Crystal, System, Method, Remark, O 1s XPS binding energy shift (initial-state approximation) referenced to the mean of all O sites in the defect-free film [eV], "O 1s binding energy shift in the initial-state approximation, relative to the same atom without the defect [eV]"
"a-InGaZnO4 (low density, 5.24 g/cc)", "O atom (bonded to 3 In and 1 Zn; 2.79 Å from the defect) at interstitial H (charge -1; as a hydroxyl; nearest metals Ga at 2.5 Å, In at 2.6 Å, In at 2.8 Å, In at 2.8 Å and In at 3.1 Å)", r²SCAN, "not checked against measurements; a learned potential made the glass; metals trap two of the electrons, and in HSE06 such forms are almost never as stable as charge +1; without the cell's charged background, about 0.2 eV higher per unit of positive charge; with the core hole its sign may differ", -0.03, -0.17